[PBE] MnP-type IrSi (Pnma): density of electronic states g(E) within roughly 0.2 eV on either side of the Fermi level = 0.371 states/eV per atom